Relaxed structures from a DFT study of these cases:
- tetrakis(dimethylamido)hafnium adsorbed on a full inhibitor layer of pyridine (bound by pyridine → pyridine*; 1.9 per nm²) on a disordered RuO2 layer on Ru(0001), with 3.8 OH per nm² (a model of ruthenium's native oxide)
- the reaction O-H* + Hf(NMe2)4 → O-Hf(NMe2)3* + HNMe2 (Hf(NMe2)4 = tetrakis(dimethylamido)hafnium) at a full inhibitor layer of pyridine (bound by pyridine → pyridine*; 1.9 per nm²) on a disordered RuO2 layer on Ru(0001), with 3.8 OH per nm² (a model of ruthenium's native oxide)
- tetrakis(dimethylamido)hafnium adsorbed on a full inhibitor layer of pyridine (bound by pyridine → pyridine*; 1.9 per nm²), less one molecule per cell, on a disordered RuO2 layer on Ru(0001), with 3.8 OH per nm² (a model of ruthenium's native oxide)
- the reaction O-H* + Hf(NMe2)4 → O-Hf(NMe2)3* + HNMe2 (Hf(NMe2)4 = tetrakis(dimethylamido)hafnium) at a full inhibitor layer of pyridine (bound by pyridine → pyridine*; 1.9 per nm²), less one molecule per cell, on a disordered RuO2 layer on Ru(0001), with 3.8 OH per nm² (a model of ruthenium's native oxide)

They can include metastable forms and reference structures, such as a clean host or a free molecule. Learned potentials proposed many of the starting structures, and made any amorphous part.

A slab (C23H45HfN7O35Ru91, net moment 4.1 μB), relaxed in r2SCAN+rVV10 with the first 25 atoms held:
202
Lattice="13.485 0 0 -6.7425 11.6784 0 0 0 27.5" pbc="T T F"
Ru 1.348 0.779 6
Ru 4.045 0.779 6
Ru 6.742 0.779 6
Ru 9.439 0.779 6
Ru 12.136 0.779 6
Ru 0 3.114 6
Ru 2.697 3.114 6
Ru 5.394 3.114 6
Ru 8.091 3.114 6
Ru 10.788 3.114 6
Ru -1.349 5.45 6
Ru 1.348 5.45 6
Ru 4.045 5.45 6
Ru 6.742 5.45 6
Ru 9.439 5.45 6
Ru -2.697 7.786 6
Ru 0 7.786 6
Ru 2.697 7.786 6
Ru 5.394 7.786 6
Ru 8.091 7.786 6
Ru -4.046 10.121 6
Ru -1.349 10.121 6
Ru 1.348 10.121 6
Ru 4.045 10.121 6
Ru 6.742 10.121 6
Ru 5.391 1.562 8.021
Ru 1.342 3.899 8.027
Ru 9.427 3.879 8.02
Ru -2.679 6.224 8.026
Ru -0.026 6.24 8.037
Ru 2.724 6.235 8.046
Ru 8.08 6.251 8.043
Ru -4.051 8.543 8.048
Ru -1.354 8.565 8.043
Ru 1.347 8.566 8.031
Ru 6.745 8.557 8.037
Ru -5.374 10.913 8.033
Ru -2.708 10.895 8.035
Ru 0.007 1.541 8.071
Ru 8.102 1.55 8.071
Ru 10.784 1.532 8.072
Ru 2.677 1.567 8.073
Ru -1.359 3.898 8.06
Ru 4.047 3.9 8.05
Ru 6.754 3.878 8.059
Ru 5.398 6.223 8.065
Ru 4.076 8.594 8.069
Ru -0.004 10.897 8.055
Ru 2.715 10.879 8.091
Ru 5.395 10.911 8.063
Ru 9.434 5.419 10.028
Ru 1.336 5.531 10.023
Ru 6.679 0.744 10.103
Ru 4.051 0.875 10.117
Ru 5.414 3.083 10.106
Ru 10.729 3.082 10.06
Ru -0.029 3.185 10.073
Ru 2.622 3.168 10.138
Ru 6.757 5.408 10.097
Ru -2.708 7.724 10.088
Ru -0.031 7.799 10.107
Ru 2.767 7.8 10.086
Ru 1.243 10.027 10.128
Ru -3.984 10.051 10.103
Ru -1.308 10.122 10.13
Ru 6.825 10.255 10.06
Ru 1.323 0.839 10.21
Ru 9.439 0.852 10.213
Ru 12.177 0.853 10.207
Ru 8.106 3.032 10.157
Ru -1.315 5.449 10.215
Ru 4.084 5.468 10.151
Ru 5.428 7.711 10.161
Ru 8.143 7.796 10.168
Ru 4.246 10.07 10.286
O 2.579 10.744 11.39
O -0.681 4.233 11.793
O -2.803 9.781 11.838
O 9.09 2.108 11.88
O 9.514 5.023 11.925
O 6.525 0.497 12.002
O 4.045 1.336 12.002
O 1.134 6.076 11.972
O 2.251 3.468 12.073
O 6.686 5.051 12.071
O 5.627 7.467 12.132
O 2.946 7.958 12.064
O 1.354 1.089 12.206
O 12.022 1.263 12.15
O 8.359 7.623 12.246
O 5.063 10.084 12.223
Ru 4.132 3.293 12.334
Ru -3.887 11.523 12.283
Ru 6.533 11.473 12.314
O 4.091 5.328 12.351
Ru 6.769 8.985 12.366
Ru 7.083 2.309 12.581
Ru 1.636 9.342 12.633
Ru -2.186 5.411 12.749
Ru -0.346 7.447 12.677
Ru -3.076 7.926 12.654
Ru -0.888 10.333 12.745
O -5.366 10.381 12.822
Ru 0.854 4.503 13.111
Ru 8.145 5.715 13.15
Ru 2.61 6.439 13.223
O 5.501 2.768 13.481
Ru 5.684 6.041 13.484
O -1.516 8.622 13.617
O 8.058 3.785 13.685
O -0.538 5.783 13.807
O -3.488 6.401 13.839
O 1.23 7.823 13.811
O 0.69 10.499 13.782
O 0.216 2.969 13.938
O 10.996 3.809 13.869
O -2.467 11.208 13.853
H 7.887 0.377 13.971
Ru 9.53 2.472 13.997
H 4.572 0.426 14.075
Ru 12 2.102 14.08
O 7.84 1.352 14.177
O 13.175 0.435 14.368
O 10.52 0.897 14.398
O 4.154 7.049 14.4
H 4.568 9.637 14.413
H 0.571 0.812 14.515
H 3.006 1.874 14.515
O 7.191 6.621 14.523
N 6.576 9.202 14.489
O 2.282 4.858 14.579
H 5.545 3.882 14.728
H -4.883 8.85 14.708
O 5.335 4.775 15.072
C 5.431 9.574 15.062
C 7.699 9.155 15.221
H 1.736 5.247 15.275
H 3.853 6.768 15.313
H 5.66 1.388 15.529
C 2.902 1.93 15.618
H -0.831 4.527 15.73
H 1.987 2.503 15.794
H 9.837 4.814 15.807
H 2.748 0.895 15.968
N 9.335 2.82 15.978
N -1.275 2.537 16.06
H 1.222 7.228 16.119
H 8.761 0.862 16.275
N 4.027 2.551 16.252
C 5.377 9.909 16.406
H 11.803 0.585 16.514
C 5.153 1.68 16.464
C -0.892 3.753 16.488
C 9.539 4.037 16.502
C 7.718 9.477 16.562
H 1.108 5.554 16.743
H 6.456 6.418 16.651
C 8.923 1.81 16.767
H 4.43 10.214 16.828
C 12.099 1.531 16.939
Hf 4.124 4.569 16.899
N 3.035 6.409 16.903
C 1.586 6.528 16.885
H 4.858 0.749 16.977
H 3.149 8.504 17.006
H 5.909 2.184 17.076
H -4.834 9.423 17.107
C 6.53 9.862 17.17
H 4.638 7.665 17.446
C 3.555 7.617 17.512
C 6.579 6.156 17.704
C -0.637 3.993 17.826
H 7.633 5.885 17.833
C 9.42 4.256 17.862
H 1.215 6.884 17.859
C 8.737 1.984 18.124
H -0.353 4.986 18.144
N 5.694 5.081 18.104
H 3.005 1.788 18.204
H 6.51 10.122 18.222
C 12.345 1.708 18.287
H 9.654 5.235 18.258
H 6.411 7.06 18.314
N 2.956 3.864 18.513
H 3.271 7.699 18.576
H 8.4 1.149 18.723
C -0.766 2.962 18.746
C 9.016 3.22 18.69
H 12.233 0.868 18.961
C 2.756 2.511 18.977
H 1.712 2.337 19.287
H 2.738 5.804 19.307
C 5.849 4.787 19.509
C 2.539 4.765 19.567
H -0.578 3.136 19.797
H 8.918 3.372 19.757
H 5.254 3.918 19.793
H 6.9 4.578 19.757
H 1.461 4.67 19.789
H 3.375 2.288 19.866
H 5.54 5.634 20.144
H 3.062 4.554 20.515

A slab (C23H45HfN7O35Ru91, net moment 4.2 μB), relaxed in r2SCAN+rVV10 with the first 25 atoms held:
202
Lattice="13.485 0 0 -6.7425 11.6784 0 0 0 27.5" pbc="T T F"
Ru 1.348 0.779 6
Ru 4.045 0.779 6
Ru 6.742 0.779 6
Ru 9.439 0.779 6
Ru 12.136 0.779 6
Ru 0 3.114 6
Ru 2.697 3.114 6
Ru 5.394 3.114 6
Ru 8.091 3.114 6
Ru 10.788 3.114 6
Ru -1.349 5.45 6
Ru 1.348 5.45 6
Ru 4.045 5.45 6
Ru 6.742 5.45 6
Ru 9.439 5.45 6
Ru -2.697 7.786 6
Ru 0 7.786 6
Ru 2.697 7.786 6
Ru 5.394 7.786 6
Ru 8.091 7.786 6
Ru -4.046 10.121 6
Ru -1.349 10.121 6
Ru 1.348 10.121 6
Ru 4.045 10.121 6
Ru 6.742 10.121 6
Ru 5.39 1.562 8.022
Ru 1.342 3.898 8.026
Ru 9.426 3.877 8.021
Ru -2.679 6.225 8.024
Ru -0.026 6.24 8.035
Ru 2.725 6.238 8.045
Ru 8.08 6.251 8.042
Ru -4.05 8.543 8.05
Ru -1.354 8.565 8.044
Ru 1.349 8.566 8.032
Ru 6.745 8.557 8.035
Ru -5.374 10.913 8.035
Ru -2.708 10.894 8.033
Ru 0.007 1.541 8.07
Ru 8.103 1.549 8.072
Ru 10.784 1.531 8.072
Ru 2.677 1.566 8.071
Ru -1.358 3.898 8.057
Ru 4.047 3.901 8.052
Ru 6.752 3.877 8.056
Ru 5.399 6.224 8.065
Ru 4.077 8.594 8.071
Ru -0.005 10.896 8.056
Ru 2.715 10.88 8.089
Ru 5.396 10.911 8.064
Ru 9.434 5.418 10.024
Ru 1.338 5.532 10.02
Ru 6.679 0.744 10.104
Ru 4.047 0.876 10.118
Ru 5.414 3.085 10.108
Ru 10.733 3.083 10.059
Ru -0.03 3.185 10.072
Ru 2.625 3.172 10.133
Ru 6.757 5.406 10.098
Ru 4.085 5.47 10.149
Ru -2.708 7.724 10.093
Ru -0.027 7.8 10.107
Ru 2.769 7.803 10.09
Ru 1.243 10.029 10.129
Ru -3.983 10.054 10.102
Ru -1.309 10.119 10.133
Ru 6.826 10.25 10.06
Ru 1.326 0.837 10.206
Ru 9.438 0.852 10.214
Ru 12.179 0.853 10.203
Ru 8.104 3.03 10.159
Ru -1.316 5.449 10.207
Ru 5.434 7.711 10.167
Ru 8.144 7.795 10.169
Ru 4.247 10.073 10.283
O 2.577 10.744 11.393
O -0.693 4.24 11.784
O -2.798 9.787 11.837
O 9.076 2.119 11.87
O 9.507 5.024 11.918
O 6.522 0.511 12.005
O 4.043 1.34 11.999
O 1.136 6.087 11.959
O 12.038 1.267 12.147
O 2.267 3.464 12.067
O 6.696 5.032 12.079
O 5.629 7.456 12.14
O 2.962 7.963 12.075
O 1.358 1.082 12.205
O 8.363 7.621 12.241
O 5.066 10.083 12.208
O 4.099 5.312 12.342
Ru -3.881 11.525 12.291
Ru 6.543 11.471 12.311
Ru 4.155 3.28 12.355
Ru 6.77 8.978 12.36
Ru 7.08 2.323 12.607
Ru 1.639 9.335 12.636
Ru -2.193 5.413 12.738
Ru -0.337 7.456 12.674
Ru -3.075 7.934 12.657
Ru -0.884 10.346 12.745
O -5.363 10.371 12.824
Ru 0.858 4.508 13.093
Ru 8.151 5.715 13.155
Ru 2.618 6.423 13.209
O 5.496 2.756 13.526
Ru 5.698 6.02 13.489
O -1.51 8.629 13.611
O 8.065 3.788 13.706
O 10.989 3.803 13.844
O -0.542 5.791 13.785
O -3.487 6.406 13.838
O 1.24 7.809 13.812
O 0.696 10.5 13.779
O 0.226 2.98 13.922
O -2.468 11.218 13.854
H 7.89 0.362 13.963
Ru 9.541 2.458 13.994
H 4.57 0.433 14.089
Ru 12.013 2.106 14.069
O 7.858 1.339 14.173
H 4.487 9.601 14.3
O 13.206 0.453 14.366
O 10.565 0.887 14.371
O 4.163 6.974 14.43
H 0.601 0.843 14.486
O 2.326 4.801 14.478
O 7.203 6.653 14.505
N 6.5 9.229 14.478
H 3.217 1.879 14.803
H 5.575 3.872 14.774
H -4.963 8.941 14.797
C 5.321 9.585 14.988
O 5.456 4.777 15.126
H 1.897 5.115 15.283
H 3.909 6.562 15.3
C 7.59 9.235 15.26
H 5.793 1.223 15.615
H -1.219 4.662 15.609
C 3.151 2.027 15.9
H 9.439 4.744 15.912
N -1.264 2.639 16.038
N 9.345 2.682 15.985
H 2.313 2.717 16.051
H 9.163 0.64 16.187
H 2.867 1.053 16.336
C 5.192 9.961 16.317
C -1.118 3.926 16.397
H 1.2 6.501 16.426
N 4.361 2.543 16.475
H 12.259 0.666 16.59
C 5.411 1.567 16.59
C 9.293 3.89 16.565
H 6.539 6.611 16.635
C 7.535 9.595 16.591
C 9.13 1.576 16.724
H 2.979 8.225 16.744
H 4.217 10.255 16.684
C 12.366 1.675 16.958
N 3.227 6.147 16.994
H 5.086 0.67 17.147
H 6.271 1.996 17.116
Hf 4.56 4.509 17.139
H 1.563 4.859 17.062
C 1.806 5.922 17.148
C 6.31 9.962 17.132
H -5.044 9.579 17.183
H 4.585 7.723 17.272
C 3.526 7.511 17.378
C -0.866 4.281 17.71
C 6.77 6.461 17.694
H 7.871 6.447 17.757
C 9.088 4.017 17.925
H -0.784 5.33 17.961
C 8.897 1.646 18.083
N 6.157 5.257 18.21
H 1.464 6.222 18.151
H 6.233 10.247 18.176
C -0.832 1.966 18.28
H 6.445 7.352 18.256
H 9.087 5.004 18.364
H 3.236 7.716 18.424
H 8.724 0.732 18.636
H 3.505 1.781 18.573
C 8.894 2.887 18.703
C -0.71 3.292 18.67
N 3.558 3.851 18.876
H 12.776 1.155 18.986
C 3.216 2.522 19.317
H 2.131 2.419 19.502
C 6.412 5.111 19.623
H 3.439 5.818 19.613
H -0.49 3.549 19.699
H 8.722 2.976 19.768
C 3.168 4.798 19.895
H 7.49 5.119 19.85
H 5.991 4.177 19.997
H 2.079 4.776 20.084
H 5.974 5.938 20.207
H 3.712 2.267 20.271
H 3.652 4.583 20.863

A slab (C23H45HfN7O35Ru91, net moment 5.5 μB), relaxed in r2SCAN+rVV10 with the first 25 atoms held:
202
Lattice="13.485 0 0 -6.7425 11.6784 0 0 0 27.5" pbc="T T F"
Ru 1.348 0.779 6
Ru 4.045 0.779 6
Ru 6.742 0.779 6
Ru 9.439 0.779 6
Ru 12.136 0.779 6
Ru 0 3.114 6
Ru 2.697 3.114 6
Ru 5.394 3.114 6
Ru 8.091 3.114 6
Ru 10.788 3.114 6
Ru -1.349 5.45 6
Ru 1.348 5.45 6
Ru 4.045 5.45 6
Ru 6.742 5.45 6
Ru 9.439 5.45 6
Ru -2.697 7.786 6
Ru 0 7.786 6
Ru 2.697 7.786 6
Ru 5.394 7.786 6
Ru 8.091 7.786 6
Ru -4.046 10.121 6
Ru -1.349 10.121 6
Ru 1.348 10.121 6
Ru 4.045 10.121 6
Ru 6.742 10.121 6
Ru 5.392 1.563 8.022
Ru 1.343 3.901 8.029
Ru 9.428 3.877 8.016
Ru -2.679 6.226 8.024
Ru -0.021 6.24 8.039
Ru 8.081 6.253 8.038
Ru -4.05 8.544 8.05
Ru -1.354 8.563 8.044
Ru 1.351 8.564 8.036
Ru 6.744 8.557 8.039
Ru -5.371 10.913 8.035
Ru -2.708 10.893 8.033
Ru 0.007 1.538 8.072
Ru 10.785 1.533 8.071
Ru 2.674 1.567 8.072
Ru 8.102 1.55 8.07
Ru -1.36 3.896 8.057
Ru 4.046 3.898 8.051
Ru 6.753 3.876 8.055
Ru 2.723 6.238 8.053
Ru 5.395 6.226 8.066
Ru 4.075 8.592 8.076
Ru -0.003 10.897 8.051
Ru 2.716 10.878 8.09
Ru 5.396 10.912 8.065
Ru 9.432 5.417 10.018
Ru 1.34 5.532 10.035
Ru 6.679 0.742 10.102
Ru 4.051 0.871 10.103
Ru 5.414 3.082 10.106
Ru 10.73 3.083 10.058
Ru -0.029 3.185 10.069
Ru 2.622 3.168 10.14
Ru 6.757 5.41 10.085
Ru -2.708 7.723 10.09
Ru -0.03 7.8 10.111
Ru 2.772 7.794 10.11
Ru -3.976 10.046 10.109
Ru 1.247 10.029 10.125
Ru -1.304 10.121 10.119
Ru 6.825 10.258 10.064
Ru 1.322 0.841 10.214
Ru 9.44 0.85 10.211
Ru 12.177 0.851 10.213
Ru 8.107 3.034 10.155
Ru -1.319 5.448 10.195
Ru 4.081 5.462 10.152
Ru 5.424 7.708 10.176
Ru 8.144 7.792 10.167
Ru 4.245 10.07 10.283
O 2.584 10.739 11.39
O -0.661 4.237 11.782
O 9.071 2.09 11.882
O 9.498 5.027 11.909
O -2.807 9.785 11.851
O 6.523 0.464 11.998
O 4.03 1.322 11.98
O 6.676 5.082 12.044
O 1.143 6.092 11.988
O 2.253 3.459 12.085
O 2.973 7.901 12.107
O 1.343 1.084 12.215
O 12.012 1.255 12.165
O 5.594 7.472 12.152
O 8.352 7.619 12.241
O 5.052 10.079 12.213
Ru 4.14 3.272 12.339
Ru -3.897 11.515 12.289
Ru 6.526 11.467 12.321
O 4.071 5.301 12.372
Ru 6.756 8.975 12.356
Ru 7.071 2.28 12.56
Ru 1.662 9.316 12.622
Ru -2.204 5.411 12.73
Ru -0.339 7.459 12.678
Ru -3.083 7.93 12.659
Ru -0.872 10.307 12.739
O -5.377 10.369 12.837
Ru 0.817 4.496 13.109
Ru 8.131 5.72 13.139
Ru 2.606 6.416 13.289
O 5.481 2.668 13.504
Ru 5.665 6.011 13.473
O 8.019 3.777 13.647
O -1.521 8.615 13.63
O 10.958 3.792 13.806
O -0.561 5.783 13.799
O -3.493 6.396 13.833
O 1.233 7.826 13.839
O 0.718 10.48 13.766
O -2.403 11.24 13.849
H 7.879 0.369 13.982
H 4.677 0.463 13.975
Ru 9.492 2.474 13.996
O 0.186 2.973 13.953
Ru 11.97 2.098 14.081
O 7.811 1.341 14.197
H 4.476 9.562 14.303
O 13.167 0.45 14.387
O 10.509 0.908 14.442
H 3.377 1.971 14.416
H 0.558 0.849 14.5
O 7.184 6.621 14.509
N 6.492 9.2 14.476
O 4.129 6.711 14.6
H 5.67 3.784 14.665
O 2.119 4.883 14.761
H -4.974 8.902 14.792
O 5.484 4.686 15.004
C 5.321 9.59 14.98
C 7.59 9.242 15.245
H 2.025 2.548 15.347
H 1.42 5.125 15.392
C 3.022 2.12 15.451
H -1.111 4.66 15.54
H 2.478 7.622 15.599
H 9.397 4.881 15.75
H 2.976 1.124 15.912
H 0.388 6.574 15.89
H 5.59 1.742 15.984
N -1.402 2.673 16.036
N 9.207 2.832 15.959
N 3.909 3.002 16.15
Hf 3.826 5.225 16.223
H 8.926 0.819 16.293
C 5.219 10.081 16.271
C -1.209 3.963 16.364
C 9.119 4.086 16.434
N 2.288 7.284 16.542
H 5.816 7.323 16.451
H 0.37 8.201 16.52
C 7.559 9.707 16.545
H 4.258 10.437 16.613
H 11.824 0.745 16.66
C 8.845 1.798 16.744
C 5.042 2.336 16.732
C 0.822 7.212 16.659
C 11.954 1.758 17.006
H 2.396 9.316 17.142
H -5.012 9.726 17.124
C 6.35 10.15 17.065
H 5.732 3.061 17.166
H 1.712 2.591 17.332
H 7.061 6.559 17.416
C 6.014 6.89 17.433
H 4.712 1.638 17.519
C 2.768 8.332 17.453
H 3.854 8.342 17.477
H 0.57 6.831 17.647
C 8.712 4.334 17.733
C -1.204 4.375 17.684
N 5.099 5.809 17.722
N 2.423 4.538 17.803
H -1.077 5.426 17.904
C 8.413 1.986 18.041
H 8.682 5.356 18.085
H 6.298 10.545 18.074
C 1.999 3.202 18.182
H 5.932 7.694 18.183
C 11.954 2.106 18.344
H 2.396 8.143 18.46
H 8.13 1.126 18.635
C 8.354 3.275 18.554
H 2.777 2.656 18.748
C -1.382 3.441 18.694
H 1.128 3.254 18.847
H 2.769 6.31 18.896
C 2.279 5.348 18.996
C 5.324 5.29 19.044
H 11.825 1.336 19.094
H 4.755 4.374 19.21
H 6.388 5.059 19.197
H 1.213 5.513 19.241
H 8.027 3.45 19.572
H -1.394 3.746 19.733
H 5.045 6.011 19.832
H 2.709 4.857 19.884

A slab (C21H38HfN6O35Ru91, net moment 4.9 μB), relaxed in r2SCAN+rVV10 with the first 25 atoms held:
192
Lattice="13.485 0 0 -6.7425 11.6784 0 0 0 27.5" pbc="T T F"
Ru 1.348 0.779 6
Ru 4.045 0.779 6
Ru 6.742 0.779 6
Ru 9.439 0.779 6
Ru 12.136 0.779 6
Ru 0 3.114 6
Ru 2.697 3.114 6
Ru 5.394 3.114 6
Ru 8.091 3.114 6
Ru 10.788 3.114 6
Ru -1.349 5.45 6
Ru 1.348 5.45 6
Ru 4.045 5.45 6
Ru 6.742 5.45 6
Ru 9.439 5.45 6
Ru -2.697 7.786 6
Ru 0 7.786 6
Ru 2.697 7.786 6
Ru 5.394 7.786 6
Ru 8.091 7.786 6
Ru -4.046 10.121 6
Ru -1.349 10.121 6
Ru 1.348 10.121 6
Ru 4.045 10.121 6
Ru 6.742 10.121 6
Ru 5.392 1.564 8.025
Ru 1.344 3.9 8.03
Ru 9.426 3.876 8.016
Ru -2.677 6.226 8.022
Ru -0.02 6.24 8.038
Ru 8.082 6.255 8.035
Ru -1.354 8.564 8.044
Ru 1.35 8.563 8.036
Ru 6.744 8.558 8.037
Ru -5.371 10.914 8.036
Ru -2.709 10.892 8.034
Ru 0.008 1.538 8.071
Ru 10.784 1.532 8.07
Ru 2.671 1.568 8.072
Ru 8.102 1.551 8.073
Ru -1.358 3.896 8.057
Ru 4.045 3.899 8.053
Ru 6.752 3.874 8.054
Ru 2.724 6.24 8.052
Ru 5.395 6.227 8.063
Ru -4.049 8.544 8.052
Ru 4.075 8.592 8.076
Ru -0.003 10.897 8.052
Ru 2.715 10.879 8.089
Ru 5.396 10.911 8.063
Ru 9.435 5.417 10.012
Ru 1.343 5.53 10.034
Ru 6.677 0.741 10.106
Ru 4.047 0.869 10.099
Ru 5.401 3.086 10.11
Ru 10.731 3.082 10.055
Ru -0.026 3.183 10.071
Ru 2.627 3.172 10.145
Ru 6.761 5.411 10.073
Ru 4.084 5.462 10.15
Ru -2.706 7.721 10.093
Ru -0.029 7.799 10.112
Ru 2.773 7.795 10.113
Ru -3.973 10.046 10.114
Ru 1.245 10.028 10.125
Ru -1.303 10.124 10.121
Ru 6.828 10.256 10.063
Ru 1.317 0.842 10.219
Ru 9.436 0.848 10.212
Ru 12.173 0.851 10.207
Ru 8.111 3.035 10.159
Ru -1.31 5.448 10.196
Ru 5.426 7.707 10.173
Ru 8.141 7.796 10.164
Ru 4.243 10.071 10.278
O 2.58 10.735 11.389
O -0.656 4.237 11.775
O 9.043 2.067 11.891
O 9.516 5.013 11.898
O -2.82 9.792 11.859
O 6.512 0.461 12.004
O 4.021 1.305 11.976
O 6.701 5.069 12.028
O 1.155 6.076 11.99
O 2.28 3.454 12.102
O 5.591 7.468 12.148
O 2.986 7.908 12.107
O 1.335 1.082 12.222
O 11.993 1.244 12.156
O 8.352 7.629 12.234
O 5.046 10.082 12.199
Ru -3.909 11.512 12.304
Ru 6.523 11.466 12.319
Ru 4.161 3.238 12.369
O 4.099 5.276 12.372
Ru 6.744 8.981 12.363
Ru 7.061 2.255 12.578
Ru 1.653 9.299 12.624
Ru -2.188 5.413 12.718
Ru -0.333 7.448 12.676
Ru -3.082 7.933 12.651
Ru -0.879 10.317 12.747
O -5.394 10.363 12.865
Ru 0.833 4.495 13.127
Ru 8.15 5.725 13.12
Ru 2.628 6.397 13.281
Ru 5.707 5.997 13.449
O 5.46 2.595 13.549
O 8.029 3.777 13.625
O -1.518 8.61 13.618
O 10.978 3.797 13.789
O -0.554 5.779 13.796
O -3.488 6.396 13.817
O 1.238 7.794 13.82
O 0.715 10.472 13.758
O 0.18 2.956 13.911
O -2.438 11.244 13.856
H 7.903 0.396 14.041
H 4.621 0.469 14.026
Ru 9.499 2.495 13.99
Ru 11.968 2.087 14.065
O 7.819 1.364 14.238
H 4.338 9.326 14.18
O 13.123 0.415 14.383
O 10.491 0.934 14.462
O 7.205 6.654 14.479
N 6.367 9.191 14.472
H 0.522 0.775 14.556
H 5.782 3.722 14.612
O 4.168 6.65 14.575
O 2.136 4.911 14.711
H -5.104 9.099 14.914
C 5.126 9.407 14.915
O 5.662 4.638 14.957
C 7.399 9.292 15.323
H 2.627 1.615 15.383
H 1.618 5.364 15.416
H 9.553 5.015 15.516
H -1.125 4.622 15.566
H 2.417 7.989 15.839
N 9.291 3.005 15.932
H 5.006 1.612 16.041
N -1.321 2.614 16.025
H 1.574 2.905 15.973
Hf 4.013 5.116 16.138
C 2.445 2.303 16.23
C 4.873 9.763 16.231
C 9.283 4.301 16.284
C -1.075 3.891 16.364
H 8.963 1.046 16.475
N 3.596 3.131 16.501
H 3.852 9.948 16.535
H 12.02 0.651 16.604
C 7.222 9.637 16.649
C 8.957 2.066 16.834
H 5.89 7.065 16.788
C 2.071 7.666 16.819
C 4.739 2.304 16.855
H 0.986 7.85 16.865
C 12.216 1.654 16.959
H 2.195 1.674 17.101
H 5.621 2.915 17.064
N 2.399 6.278 17.056
C 5.935 9.884 17.111
H -5.399 9.71 17.297
C 8.972 4.695 17.571
H 2.534 8.314 17.585
H 4.529 1.692 17.747
C -0.784 4.244 17.667
N 5.136 5.416 17.848
H 8.99 5.75 17.81
C 5.833 6.675 17.812
H -0.605 5.285 17.895
C 8.638 2.399 18.137
H 5.766 10.159 18.146
H 6.873 6.583 18.165
C -0.964 1.943 18.277
C 2.102 5.94 18.429
H 5.344 7.443 18.437
C 8.653 3.735 18.519
C -0.717 3.26 18.643
H 2.233 4.87 18.612
H 1.069 6.21 18.701
H 8.38 1.614 18.835
H 12.563 1.138 19
H 4.565 3.884 19.14
C 5.135 4.815 19.148
H 2.753 6.487 19.131
H 8.415 4.02 19.536
H 6.158 4.586 19.488
H -0.471 3.514 19.667
H 4.694 5.476 19.913
